Computed values

Compound & Theory & Remark & Bond dissociation enthalpy at 298 K [kJ/mol] & Reaction entropy at 298 K and 1 bar [J/(mol K)] \\
\hline
gas-phase reaction Hf(OH) → Hf + OH & PBE0-D3(BJ) & not checked against measurements; spin-orbit coupling is treated only roughly & 520.7 & 106 \\